[PBEsol] PbBi (P21/m), (010) surface, 9.0 Å film: density of states within about 0.2 eV of the Fermi energy = 0.420 states/eV per atom
[PBE] YPtSb (yttrium platinum antimonide) (F-43m, #216), vanadium substitutional on Y, 25% V substitution: cell spin magnetic moment = 1.969 μB, maximum spin magnetic moment on a single atom = 1.955 μB
[PBE+D3(BJ)] Hf3Se8Ti (P2/m, #10): a-axis lattice constant = 6.361 Å, cell length b = 3.671 Å, lattice parameter c = 12.00 Å
[PBE] delta3-molybdenum mononitride: density of states within about 0.4 eV of the Fermi energy = 0.407 states/eV per atom
[PET-OMat-S+D3(BJ) (machine-learned potential)] Al2AsSb (R3m, #160): average volume per atom = 26 Å3/atom
[GFN1-xTB (tight binding)] Al4PAs3 (Pm): transverse elastic wave velocity in the polycrystal = 2.952 km s⁻¹, elastic Debye temperature θ_D = 353.2 K
[PBE] AlBN2, isolated sheet: EA = 2.0 eV
[r2SCAN] CaZn2Sb2 (P-3m1): density of states within about 0.4 eV of the Fermi energy = 0.035 states/eV per atom
[PBE] PbTiO3 (lead titanium oxide) (Cmm2, #35), Cl substitutional on O (2-fold site), (110)-oriented, in-plane biaxial strain of -2.4%, 1 of 24 sites doped: calculated largest E_g near the Fermi energy = 1.962 eV, calculated ε(lowest unoccupied) − ε(highest occupied) = 0.000 eV
[r2SCAN] RuW (P-6m2, #187), neutral vacant Ru site, supercell of 36 atoms: density of states within about 0.4 eV of the Fermi energy = 0.826 states/eV per atom
[PBEsol] (100)-oriented InNi2Zr2 surface (P4/mbm, #127), 7.1-Å-thick slab: surface energy γ = 2.1 J/m²
[PET-OMat-S+D3(BJ) (machine-learned potential)] BiSSbTe2 (C2/m, #12), isolated sheet, 2 monolayers: cleaving energy = 0.4 J/m²
[PBEsol] Ni3Pd (Pmmm, #47): bulk modulus B = 216 GPa
[LDA] Lu2Zn17 (R-3m, #166): calculated E_g = 0.0 eV
[HSE06] Zn2SSe (R3m), (11-20) surface, 7.9 Å film: calculated smallest direct gap = 3.191 eV
[PBEsol] GeO8SnZr2 (I-42m, #121) (remark: doubtful: the cell and its end members may not have kept one structure): ΔH_mix relative to Zr3GeO8 (I-42m) and Sn3GeO8 (I-42m) = 19.18 meV per atom